First-principles data

OFR2 predicts that Ti4Fe4Co3IrIn4 (No. 215) (remark: doubtful: it includes the strain energy of another functional's geometry) has an energy of mixing from TiFeIrIn and TiFeCoIn in the F-43m structure of 4.276 meV/atom.